Simulation summary

Compound; Case; Functional; Remark; ΔE_form (ref. CH₄(g) and H₂(g)) [eV]
CH₂ on (CH₃)₃CN/Mo(110) at a precoverage of 2.9 (CH₃)₃CN/nm²; lateral cell area: 1.75 nm²; RPBE//rev-vdW-DF2; the same calculation in rev-vdW-DF2 missed its lab check on clean surfaces; 1.04